Simulation summary

* CoSi [C2/m]: N12 DOS near E$_{F}$ (about ±0.2 eV) 0.492 states/eV per atom
* Hg8Ge [I4/mmm]: hybrid DFT (HSE06) DOS near E$_{F}$ (about ±0.2 eV) 0.369 states/eV per atom
* nickeline (NiAs), (10-10) biaxial strain, ε = -1.5%: DFT (LDA) DOS near E$_{F}$ (about ±0.2 eV) 0.571 states/eV per atom, average v$_{F}$ 5.316 10⁵ m/s, elastic strain energy 3.607 meV per atom, average in-plane stress (tensile positive) -2.937 GPa
* AuSc [Pm-3m]: DFT (r2SCAN) DOS near E$_{F}$ (about ±0.2 eV) 0.623 states/eV per atom, average v$_{F}$ 6.038 10⁵ m/s
* Ta$_{2}$NbGe$_{2}$Si$_{4}$ [Fmm2]: WC+SOC DOS near E$_{F}$ (about ±0.2 eV) 0.299 states/eV per atom
* Ga$_{3}$Al$_{3}$Hg$_{2}$Fe [P-62m]: DFT (PBEsol) DOS near E$_{F}$ (about ±0.2 eV) 0.556 states/eV per atom, spin polarization near the Fermi level -16.95 %, highest spin moment of any atom 0.582 μB
* ZrIrPb [P-62m]: DFT (PBEsol) DOS near E$_{F}$ (about ±0.2 eV) 0.218 states/eV per atom, Voigt–Reuss–Hill shear modulus 53.92 GPa, Young's modulus E in the Hill approximation 145.6 GPa, stiffness matrix element C11 242.1 GPa, stiffness matrix element C12 150.3 GPa, stiffness matrix element C13 126.2 GPa
* PtNi$_{2}$Ti [P4/mmm], (001) biaxial strain, ε = +1.5%: rSCAN (remark: doubtful: the average over energy may be far from the value at the Fermi level itself, and can even change the other way) DOS near E$_{F}$ (about ±0.2 eV) 0.419 states/eV per atom
* Al$_{5}$CuFeLa [Imm2]: DFT (r2SCAN) DOS near E$_{F}$ (about ±0.2 eV) 0.473 states/eV per atom
* In$_{2}$VZr$_{3}$C$_{2}$ [P3m1]: WC DOS near E$_{F}$ (about ±0.2 eV) 0.395 states/eV per atom
* Mo$_{2}$Lu$_{2}$C$_{3}$ [C2/m], (001) biaxial strain, ε = +1.5%: WC DOS near E$_{F}$ (about ±0.2 eV) 0.324 states/eV per atom
* C49 ZrSi$_{2}$, (010) biaxial strain, ε = +2%: vdW-DF-cx DOS near E$_{F}$ (about ±0.2 eV) 0.252 states/eV per atom
* SnV [P6/mmm], (10-10) biaxial strain, ε = +2%: TM DOS near E$_{F}$ (about ±0.2 eV) 0.859 states/eV per atom
* FeZr$_{2}$As$_{2}$ [P6$_{3}$/mmc]: revTPSS DOS near E$_{F}$ (about ±0.2 eV) 0.511 states/eV per atom
* V$_{5}$Nb [P-3m1], +1% axial strain in the [0001] direction: WC DOS near E$_{F}$ (about ±0.2 eV) 1.683 states/eV per atom
* Mn$_{3}$Ge [P6$_{3}$/mmc], +2.4% axial strain in the [1-100] direction: DFT (PBEsol) DOS near E$_{F}$ (about ±0.2 eV) 1.230 states/eV per atom, spin polarization near the Fermi level 45.44 %, highest spin moment of any atom 1.454 μB, elastic strain energy 4.481 meV per atom, σ$_{uniaxial}$ (tensile > 0) 5.259 GPa [lab value: unstrained Mn3Ge (D0_19, P63/mmc): ordered moment = 2.4 μB (for Mn, 77 K, composition Mn3.4Ge)]